| Compound | Symmetry | System | measured | Method | Result |
|---|---|---|---|---|---|
| Zr₃Tl₂B₄ | No. 164 | - | - | r²SCAN | mass density 8.97 g cm⁻³; formation energy with respect to competing phases 86 meV per atom; atomisation energy per atom 5.78 eV per atom; total DOS at the Fermi energy 0.42 per eV per atom |
| Sc₃Ge₂Te | No. 59 | - | - | r2SCAN+rVV10 | mass density 5.38 g cm⁻³; formation energy with respect to competing phases 59 meV per atom; atomisation energy per atom 4.94 eV per atom; total DOS at the Fermi energy 0.44 per eV per atom |
| Ce₄AlSi₃O₁₆ | No. 115 | - | - | r²SCAN | ΔE_f -3.24 eV per atom |
| ordered BeSn₀.₅Si₀.₅P₂ | No. 31 | - | - | an optimally tuned hybrid (PBE-based, with a spin-orbit correction) | offset of the lowest direct gap above the band gap, calculated with the optimally tuned hybrid 0.53 eV |
| Ca₆La₆NiGe₁₁ | No. 11 | - | - | r²SCAN | bulk modulus B_0 54 GPa |
| Ca₂Pd₇ZnP₃ | No. 119 | (116) face | - | r²SCAN | electron work function 4.27 eV |
| NiAs-type MgSe | P63/mmc | - | MgSe (cubic): density = 4.2 g/cm³; MgSe (phase not stated): cohesive energy = 662 kJ/mol (heats of formation) | r2SCAN+rVV10 | mass density 4.21 g cm⁻³; formation energy with respect to competing phases 13 meV per atom; atomisation energy per atom 3.72 eV per atom |
| CdGaSbTe | No. 160 | - | - | HSE | theoretical E_g^dir 0.69 eV; theoretical E_g^SOC 0.42 eV |
| Cs₂In₂O₃(O₂) | No. 5 | - | - | r²SCAN | ΔE_f -1.43 eV per atom |
| Tl₄WO₅ | No. 79 | - | - | r²SCAN | mass density 9.85 g cm⁻³; atomisation energy per atom 4.49 eV per atom |
| SrPbSe₂ | No. 166 | - | - | r2SCAN+rVV10 | total magnetic moment per atom 0.00 μ_B/atom |
| KSc₈Zr₁₂C₁₆S₂Cl₆ | No. 12 | - | - | r²SCAN | total magnetic moment per atom 0.00 μ_B/atom |